Computed values

- charge-compensated Mo-doped monoclinic ZrO2 (P21/c) with Mo on 12.5% of the metal sites and metal vacancies on 6.25% of the metal sites, unstressed, disorder represented by a single Zr26Mo4O64 quasirandom cell: r2SCAN+rVV10 Mo effective coordination number 4.5, mean interatomic distance from Mo to its bonded neighbors 1.849 Å, Zr effective coordination number 6.5, mean interatomic distance from Zr to its bonded neighbors 2.133 Å, O effective coordination number 2.9, mean interatomic distance from O to its bonded neighbors 2.074 Å
- tetragonal (P42/nmc) HfO2 with Mo on 6.25% of the cation sites and compensating vacancies on 3.12% of the cation sites, stress-free, one quasi-random Hf29Mo2O64 cell: r2SCAN+rVV10 (remark: the tetragonal cell is distorted, and is tetragonal only on average) Mo effective coordination number 4.6, mean interatomic distance from Mo to its bonded neighbors 1.842 Å, Hf effective coordination number 6.6, mean interatomic distance from Hf to its bonded neighbors 2.129 Å, O effective coordination number 3.1, mean interatomic distance from O to its bonded neighbors 2.097 Å